Q: What does B3LYP-D4/C-PCM give for the aqueous-phase oxidation of Si(GeH3)(OH)2-GeH3 (a cluster representing SiGe) at the Si-Ge bond by the HO2⁻ ion (6 further explicit waters, etchant at 1 mol/L, multistep oxidation) (remark: this method missed its lab check; ωB97M-V's barriers for Ge and SiGe are far above those from measured etch rates)?
A: The Gibbs free energy at 25 °C of the upper point relative to the lower point (points taken from the ωB97M-V barrier) is 49.4 kJ/mol.

Task: estimate the RPBE//rev-vdW-DF2 result for a SiHCl3 adsorbate on Si-terminated Mo3Si(110) bearing 14.8 F atoms nm⁻² (1.35 nm² cell) (remark: the same calculation in rev-vdW-DF2 missed its lab check on clean surfaces; the surface itself rearranges; the layer rearranges into a lower form than its reference; may include a further rebuilding of the surface; it binds differently on the clean surface).
Answer: adsorption energy relative to that on the clean surface (positive = destabilized) -0.03 eV

Task: estimate the r²SCAN on r²SCAN+rVV10 geometries result for a surface Zn atom (bonded to 2 O and 2 F, and to O of the adsorbate; 2.6 Å below the adsorbate-free surface's top heavy atom) beside reacted acetylacetone (enol) (split into C5H7O2 (on Zn) and H (on O)) on fluorinated ZnO(10-10) (wurtzite) with F at 11.9 per nm² (coverage 0.75 per nm²) (remark: the surface is metastable, as it has a lower form; other products may be lower).
Answer: ground-state Bader charge of Zn 1.40 e and QTAIM charge of Zn in the presence of the core hole, including the hole's charge 2.01 e

Q: What does DFT-r2SCAN give for O on N's site next to a vacancy of N in β-Si3N4 [P63/m] (on the N site with 3 Si neighbours at a mean 1.73 Å and the N site with 3 Si neighbours at a mean 1.74 Å, net spin 0 μB at charge +2 and 1 μB at charge +1, in a metastable form at charge +1) (remark: one charge is never the lowest (negative U); the pair isn't bound at some charges; this method missed its lab check)?
A: The (2+/+) charge transition level above the VBM is 2.44 eV and the (2+/+) charge transition level below the CBM is 2.54 eV.